Computed values

## Ga2Al3As2Sb3 (010) (#8), slab thickness = 8.5 Å
PW91 results
remark: doubtful: it includes the strain energy of another functional's geometry
surface energy γ: 0.6 J/m²